DFT results

compound, symmetry, method, shear modulus [GPa], Young's modulus [GPa]
Au7Rb3, Cmmm, r²SCAN, 17, 47
InO6Sc3, R-3, r²SCAN, 75, 198
Hg2AsF6, P321, r2SCAN+rVV10, 4, 11
Sn2SbTe2, R-3m, r2SCAN+rVV10, 15, 38
Cu2HfO3, P6_3/mcm, r2SCAN+U, 25, 69
AuHPd, R3m, r²SCAN, 19, 55
erbium trichloride, C2/m, r2SCAN+rVV10, 6, 16
NO5Sc6, P-3m1, GGA-PBEsol, 126, 311